Within r2SCAN, Sc3TiB8 (P6/mmm) (spin-orbit: if heavy) is found to have an electrical resistivity due to phonon scattering at room temperature in the direction of highest conductivity (r²SCAN plus any spin-orbit coupling correction) of 9.78 μΩ cm, a r2SCAN electrical resistivity anisotropy ratio (max/min, including any SOC correction) of 1.56, a Ziman resistivity ρ$_e$-ph at T = 77 K (r²SCAN plus SOC correction, if any) of 0.27 μΩ cm, a temperature coefficient of the phonon-limited resistivity at room temperature of 0.560 % per K, a Drude relaxation time at room temperature (r2SCAN, with any spin-orbit correction) of 19.6 fs and a r2SCAN plasma energy including any spin-orbit correction of 4.74 eV.
Ti$_5$Be$_2$B$_8$ (Cmmm, orthorhombic) was studied in r2SCAN, where its electrical resistivity due to phonon scattering at room temperature in the direction of highest conductivity (r²SCAN plus any spin-orbit coupling correction) equals 9.34 μΩ cm.
Ti$_2$InC (R$\bar{3}$m, rhombohedral) (spin-orbit: if heavy) was studied in r2SCAN, where its electrical resistivity due to phonon scattering at room temperature in the direction of highest conductivity (r²SCAN plus any spin-orbit coupling correction) equals 10.52 μΩ cm, its r2SCAN electrical resistivity anisotropy ratio (max/min, including any SOC correction) equals 3.73, its Ziman resistivity ρ$_e$-ph at T = 77 K (r²SCAN plus SOC correction, if any) equals 1.27 μΩ cm, its (1/ρ)(dρ/dT) of the phonon-limited resistivity at room temperature in r2SCAN with any SOC correction equals 0.429 % per K, its Drude relaxation time at room temperature (r2SCAN, with any spin-orbit correction) equals 25.9 fs and its plasma energy ħω_p (r2SCAN) equals 3.68 eV.
ScSiSe (P4/nmm, tetragonal) (spin-orbit: if heavy) was studied in r2SCAN, where its electrical resistivity due to phonon scattering at room temperature in the direction of highest conductivity (r²SCAN plus any spin-orbit coupling correction) equals 16.75 μΩ cm, its r2SCAN electrical resistivity anisotropy ratio (max/min, including any SOC correction) equals 9.97, its phonon contribution to the electrical resistivity at 77 K (Ziman formula) equals 2.54 μΩ cm, its (1/ρ)(dρ/dT) of the phonon-limited resistivity at room temperature in r2SCAN with any SOC correction equals 0.387 % per K, its Drude relaxation time at room temperature (r2SCAN, with any spin-orbit correction) equals 8.0 fs and its r2SCAN plasma energy including any spin-orbit correction equals 5.07 eV.
Ti$_3$Mo$_4$C$_7$ (R$\bar{3}$m, rhombohedral) (spin-orbit: if heavy) was studied in r2SCAN, where its electrical resistivity due to phonon scattering at room temperature in the direction of highest conductivity (r²SCAN plus any spin-orbit coupling correction) equals 46.28 μΩ cm, its r2SCAN electrical resistivity anisotropy ratio (max/min, including any SOC correction) equals 8.71, its Ziman resistivity ρ$_e$-ph at T = 77 K (r²SCAN plus SOC correction, if any) equals 4.46 μΩ cm, its temperature coefficient of the phonon-limited resistivity at room temperature equals 0.469 % per K, its Drude relaxation time at room temperature (r2SCAN, with any spin-orbit correction) equals 18.2 fs and its r2SCAN plasma energy including any spin-orbit correction equals 2.02 eV.
Within r2SCAN, ScMgAl$_2$ (P4$_2$/mmc, tetragonal) is found to have an electrical resistivity due to phonon scattering at room temperature in the direction of highest conductivity (r²SCAN plus any spin-orbit coupling correction) of 9.37 μΩ cm and a phonon-limited mass resistivity at room temperature of 27.8 μΩ cm g/cm³.
Ti$_2$B$_2$C (Cmcm, orthorhombic) was studied in r2SCAN, where its electrical resistivity due to phonon scattering at room temperature in the direction of highest conductivity (r²SCAN plus any spin-orbit coupling correction) equals 9.25 μΩ cm.
Within r2SCAN, ScZr3C3O (P4/mmm) (spin-orbit: if heavy) is found to have an electrical resistivity due to phonon scattering at room temperature in the direction of highest conductivity (r²SCAN plus any spin-orbit coupling correction) of 23.00 μΩ cm, a r2SCAN electrical resistivity anisotropy ratio (max/min, including any SOC correction) of 1.06, a Ziman resistivity ρ$_e$-ph at T = 77 K (r²SCAN plus SOC correction, if any) of 1.48 μΩ cm, a temperature coefficient of the phonon-limited resistivity at room temperature of 0.478 % per K, a Drude relaxation time at room temperature (r2SCAN, with any spin-orbit correction) of 12.2 fs and a r2SCAN plasma energy including any spin-orbit correction of 4.13 eV.
Sc$_2$AsSe (I4$_1$/amd, tetragonal) (spin-orbit: if heavy) was studied in r2SCAN, where its electrical resistivity due to phonon scattering at room temperature in the direction of highest conductivity (r²SCAN plus any spin-orbit coupling correction) equals 18.11 μΩ cm, its r2SCAN electrical resistivity anisotropy ratio (max/min, including any SOC correction) equals 1.47, its Ziman resistivity ρ$_e$-ph at T = 77 K (r²SCAN plus SOC correction, if any) equals 2.38 μΩ cm, its (1/ρ)(dρ/dT) of the phonon-limited resistivity at room temperature in r2SCAN with any SOC correction equals 0.377 % per K, its Drude relaxation time at room temperature (r2SCAN, with any spin-orbit correction) equals 12.7 fs and its r2SCAN plasma energy including any spin-orbit correction equals 4.36 eV.
Within r2SCAN, Nb$_3$B$_2$ (P4/mbm, tetragonal) is found to have an electrical resistivity due to phonon scattering at room temperature in the direction of highest conductivity (r²SCAN plus any spin-orbit coupling correction) of 6.50 μΩ cm.
Within r2SCAN, La$_2$Pd$_4$Al$_5$ (Fmmm, orthorhombic) is found to have an electrical resistivity due to phonon scattering at room temperature in the direction of highest conductivity (r²SCAN plus any spin-orbit coupling correction) of 26.73 μΩ cm.
Within r2SCAN, MgSc$_2$Zr$_2$N$_5$ (Immm, orthorhombic) (spin-orbit: if heavy) is found to have an electrical resistivity due to phonon scattering at room temperature in the direction of highest conductivity (r²SCAN plus any spin-orbit coupling correction) of 17.00 μΩ cm, a r2SCAN electrical resistivity anisotropy ratio (max/min, including any SOC correction) of 2.34, a Ziman resistivity ρ$_e$-ph at T = 77 K (r²SCAN plus SOC correction, if any) of 1.29 μΩ cm, a temperature coefficient of the phonon-limited resistivity at room temperature of 0.481 % per K, a Drude relaxation time at room temperature (r2SCAN, with any spin-orbit correction) of 14.3 fs and a r2SCAN plasma energy including any spin-orbit correction of 3.91 eV.